Calculated properties

Bi2CuO4 (space group I4/mmm) by r2SCAN meta-GGA => shortest Cu–O distance 1.96 Å, shortest Bi–O distance 2.34 Å
BiPt3O6 (space group Cmmm) by r2SCAN meta-GGA => shortest Pt–O distance 2.00 Å, shortest Bi–O distance 2.39 Å
Y3Pd2In2 (space group Cmmm) by r2SCAN meta-GGA => first-neighbor distance r(Pd–Pd) 2.71 Å, shortest Pd–In distance 2.85 Å, shortest Y–Pd distance 2.86 Å, shortest Y–In distance 3.31 Å
Sc5Al2Sn (space group I4/mcm) by r2SCAN meta-GGA => shortest Sc–Al distance 2.87 Å, shortest Sc–Sn distance 3.03 Å